Computed values

Compound	Space group	Case	Method	a [Å]	Lattice parameter c [Å]	⟨d⟩ from the doped site to its 12 NNs [Å]	Atomic volume change ΔΩ/Ω$_0$ [%]
MnFePt$_2$Ni$_{12}$	P4/mmm	zinc-for-nickel substitution (next to 2 Mn, 8 Ni and 2 Pt), substitution level 1/24	r2SCAN	5.090	7.144	2.577	0.721